Cs2Cu2HfSe4 (P4_2/mcm) by DFT-PBE => density 5.54 g/cm³, energy above competing phases -19 meV/atom, cohesive energy 3.81 eV/atom